Computed values

| Compound | Space group | Case | Functional | Remark | Result |
|---|---|---|---|---|---|
| TiGaTa₂C₄ (titanium gallium tantalum carbide) | P2/m | - | rev-vdW-DF2 | - | density of states N(E) averaged over approximately EF ± 0.2 eV 0.225 states/eV per atom |
| YTi₂N₃ (yttrium titanium nitride) | P3̄m1 | - | r2SCAN+D3(BJ)-ATM | - | density of states N(E) averaged over approximately EF ± 0.2 eV 0.335 states/eV per atom |
| In₄SbAsBi₂ | I4̄ | - | WC | - | density of states N(E) averaged over approximately EF ± 0.2 eV 0.033 states/eV per atom |
| PtAg₃ intermetallic | Pm3̄m | - | vdW-DF2 | doubtful | density of states N(E) averaged over approximately EF ± 0.2 eV 0.274 states/eV per atom |
| TiZrSnC (titanium zirconium tin carbide) | P6₃mc | - | r2SCAN | - | density of states N(E) averaged over approximately EF ± 0.2 eV 0.420 states/eV per atom |
| HfZrPdZn | P4mm | - | HSE06 | - | density of states N(E) averaged over approximately EF ± 0.2 eV 0.676 states/eV per atom; avg. Fermi velocity vF 3.643 10⁵ m/s |
| Ba₂TiMnSe₆ (barium titanium manganese selenide) | P3̄m1 | (0001)-plane biaxial strain: +0.75% | r2SCAN+SOC | not the ground state | density of states N(E) averaged over approximately EF ± 0.2 eV 0.232 states/eV per atom; maximum spin magnetic moment on a single atom 3.291 μB; maximum absolute local orbital moment 0.029 μB |
| MgMoAu₂ intermetallic | P4/mmm | - | r2SCAN | - | density of states N(E) averaged over approximately EF ± 0.2 eV 0.486 states/eV per atom; avg. Fermi velocity vF 5.729 10⁵ m/s; directionally averaged bare plasma frequency 6.016 eV; ab-plane unscreened plasma frequency 6.827 eV; intraband plasma energy for polarisation parallel to the c axis 3.921 eV; product of resistivity and electron mean free path, averaged over directions 10.02 10⁻¹⁶ Ω m² |